Compound, Case, Functional, Remark, WF shift vs. uncoated substrate [eV]
bare ZrN(100), "ordered monolayer of the amine C18H39N (R-NH2 → RNH2*, R = octadecyl), 4.77 molecules per nm², 1 per cell", optB88-vdW on rev-vdW-DF2 geometries, "this kind of calculation missed its lab check; such changes were mostly too negative; noisy by about 0.05 eV; its size may be too small, as electrons can leak through the layer", -1.10